First-principles data

Task: estimate the PBEsol result for NbBiK$_{2}$O$_{6}$ [P4/mmm].
Answer: formation energy per atom -1.89 eV/atom

Q: What does PBEsol give for Zr$_{3}$Si$_{3}$P$_{8}$ [P-6] (at a pressure of 15 GPa)?
A: The a-axis length is 8.883 Å, the c-axis length is 3.273 Å, the crystal density is 4.497 g/cc, the average distance from each atom to its closest neighbor is 2.283 Å, the min. P–1NN distance is 2.183 Å and the longest P–X distance (X = first-shell neighbor) is 2.607 Å.

Task: estimate the PBE result for Cs$_{6}$OCl$_{4}$ [R-3c] (+2% biaxial strain in (0001), no Poisson relaxation).
Answer: strain energy per atom 1.935 meV atom⁻¹ and average in-plane stress (tensile positive) 0.427 GPa

Task: estimate the PBEsol result for MgCrO4 [I41/amd].
Answer: crystal density 3.470 g/cc, average distance from each atom to its closest neighbor 1.718 Å, a-axis length 6.641 Å, c-axis length 6.088 Å and average distance from the Mg site to its 8 nearest neighbors 2.255 Å

Task: estimate the MACE-MPA-0 (machine-learned potential) result for germania [I4$_{1}$/amd].
Answer: lowest optical phonon frequency at Γ (imaginary shown as negative) 185.6 cm⁻¹

Q: What does PBEsol give for a 2D sheet of phosphorus (remark: without LO-TO splitting)?
A: The highest Γ-point phonon frequency is 543 cm⁻¹.

Task: estimate the SCAN result for Pd$_{2}$GeIn [C222] (at a pressure of 7.5 GPa).
Answer: calculated energy gap 0.00 eV

Q: What does PBE give for zirconium germanate [P-42$_{1}$m]?
A: The lowest optical phonon frequency at Γ (imaginary shown as negative) is 82.50 cm⁻¹.

Q: What does r2SCAN give for In$_{6}$As$_{5}$N [P31m] (biaxially strained by +2.4% in the (0001) plane)?
A: The strain component in the direction normal to (0001) is -1.264 %.

Q: What does HSE06@PBE give for MoSTe [R3m]?
A: The calculated minimum direct band gap is 1.922 eV.

Q: What does PBEsol give for ordered Si$_{0.5}$Ge$_{0.5}$ [I-4m2]?
A: The a-axis length is 3.923 Å, the c-axis length is 16.61 Å, the crystal density is 3.925 g/cc, the average distance from each atom to its closest neighbor is 2.391 Å, the min. Si–1NN distance is 2.371 Å and the longest Si–X distance (X = first-shell neighbor) is 2.399 Å.

Q: What does PET-OMat-S (machine-learned potential) give for MoSiC$_{2}$ [P3m1] (remark: without LO-TO splitting)?
A: The highest Γ-point phonon frequency is 780 cm⁻¹.

Task: estimate the GFN1-xTB (tight binding) result for ordered AlP$_{0.5}$As$_{0.5}$ [P3m1] (+1.5% biaxial strain in (0001), no Poisson relaxation).
Answer: strain energy per atom 4.819 meV atom⁻¹ and average in-plane stress (tensile positive) 2.301 GPa

Task: estimate the vdW-DF-cx result for ordered ZnS$_{0.6}$Se$_{0.2}$Te$_{0.2}$ [C222$_{1}$].
Answer: cell volume per atom 22.3 Å³/atom

Q: What does r2SCAN give for La4N3F3 [P2/m] (-1.5% biaxial strain in the (001) plane)?
A: The cell volume per atom is 17.5 Å³/atom.

Task: estimate the PBE+SOC result for a 2D sheet of CdSiSeTe$_{2}$ (uniaxial strain of +1% in the sheet plane, transverse to the shortest primitive vector) (remark: doubtful).
Answer: work function φ 4.63 eV